Computed values

At the r2SCAN+D3(BJ) level, a free-standing 2D crystal of ZnCl2 in P42/nmc (5 layers) shows an electron affinity of 3.52 eV. At the MACE-MPA-0 (machine-learned potential) level, Si5C3Ge2 in Cm shows a Voigt–Reuss–Hill shear modulus of 58.50 GPa, a VRH-averaged elastic modulus E of 152.7 GPa, a ν_VRH of 0.305, a H_V (empirical estimate) of 8.833 GPa, an isotropic aggregate V_P of 7.364 km s⁻¹ and a S-wave velocity of the polycrystalline material of 3.901 km s⁻¹. According to LDA, MoN in P63/mmc has a density of states within about 0.4 eV of the Fermi energy of 0.404 states/eV per atom. According to PBE, the (001) facet of BiS2 in C2/m (22.0 Å film) has an ionisation energy of 5.06 eV. According to PBEsol, La substituting for Sr (10-fold site) in Sr4As2O in I4/mmm (1 in 20) has an a-axis length of 4.790 Å, a lattice constant c of 16.33 Å, a mean distance between the dopant and its 2 nearest neighbours of 2.703 Å and a ΔV_atom/V_atom of 0.206 %. According to HSE06@PBE, α-BeI2 has a computed band gap of 4.72 eV. According to PET-OMat-S (machine-learned potential), the neutral B vacancy (3-fold site) in B2NP in P3m1 (36-atom cell, from the pure elements) has a formation energy E_f of 0.91 eV. According to PET-OMAD-S (machine-learned potential), VW3Ge2Si6 in C2/m has an E_form of -0.35 eV atom⁻¹. According to PBE, the (100) facet of ordered Zr0.5Ti0.5Si in Pmn21 (3.7 Å film) has a work function of 4.02 eV. At the LDA level, a free-standing 2D crystal of MoSeTe in P63mc (1 layer) (remark: doubtful) shows an electron affinity of 4.41 eV. At the PBE level, Na3Ag2F5 in Immm shows a lowest q = 0 optical phonon frequency ν_opt (minus sign if imaginary) of 58.86 cm⁻¹. According to PBE, the (100) surface of Ru2IrCo in I4/mmm (3.7 Å film) has a surface formation energy of 2.79 J/m2.